Mo (Im-3m), Al-S pair (Al on Mo's site and S on Mo's site), 108-site supercell, 3.08 Å apart, on lattice sites 2.73 Å apart, sharing no host neighbours
functional: r²SCAN
remark: this method missed its lab check on indium's pairs in Cu and Ag; may not be converged with the k-mesh
binding energy (positive if they attract): -0.157 eV

one Nb atom on substrate-free monolayer 1H-WS2 with a W-centred vacancy complex that includes all six S neighbours, three from each face
functional: HSE06+rVV10 on r2SCAN+rVV10 geometries
remark: the same calculation in r2SCAN+rVV10 missed its lab check; includes a lasting relaxation of the sheet; the empty opening is metastable
binding energy (at its deepest site, against the free atom, positive if bound): 8.43 eV
energy relative to the free atom (at the transition state for passing through): -8.21 eV
energy relative to an adatom on the pristine sheet (at its deepest site): -6.33 eV
energy relative to an adatom on the pristine sheet (at the transition state for passing through): -6.11 eV

ruthenium (P63/mmc), Ti_Ru + B_i defect complex, 96-atom host supercell
functional: RPBE on rescaled r2SCAN geometries
remark: not checked against measurements
binding energy (of the most stable configuration found, positive if they attract): 0.133 eV

one In atom on free-standing pristine monolayer 1H-WSe2, at 2% biaxial tension
functional: RPBE on r2SCAN+rVV10 geometries
remark: the same calculation in r2SCAN+rVV10 missed its lab check
binding energy (at its deepest site, against the free atom, positive if bound): 0.33 eV
energy relative to the free atom (at the transition state for passing through): 4.52 eV

copper (Fm-3m), Ir_Cu + H_i defect complex, supercell of 108 sites, pair distance 1.69 Å, 3 shared host neighbours, H with 3 neighbouring Cu
functional: PBEsol on rescaled r2SCAN geometries
remark: not checked against measurements
binding energy (positive if they attract): -0.139 eV

one N atom on free-standing graphene with a divacancy whose 4 rim atoms each carry one H
functional: HSE06-D3(BJ) on r2SCAN+rVV10 geometries
remark: barely checked against measurements; a lower state that displaces an atom of the sheet isn't counted
binding energy (at its deepest site, against the free atom, positive if bound): 1.65 eV
energy relative to ½ N2 (at its deepest site): 3.22 eV
energy relative to an adatom on the pristine sheet (at its deepest site): -1.24 eV

one chlorine atom on free-standing monolayer hexagonal BN with a four-atom pore made by removing one B and its three neighbours
functional: r2SCAN+rVV10
remark: barely checked against measurements
binding energy (at its deepest site, against the free atom, positive if bound): 2.34 eV
energy relative to ½ Cl2 (at its deepest site): -1.05 eV
energy relative to an adatom on the pristine sheet (at its deepest site): -1.70 eV

lone manganese (Mn) atom on free-standing pristine monolayer 1H-WSe2, lattice stretched 6% in both in-plane directions
functional: rev-vdW-DF2 on r2SCAN+rVV10 geometries
remark: the same calculation in r2SCAN+rVV10 missed its lab check
binding energy (at its deepest site, against the free atom, positive if bound): 2.37 eV
energy relative to the free atom (at the transition state for passing through): -0.68 eV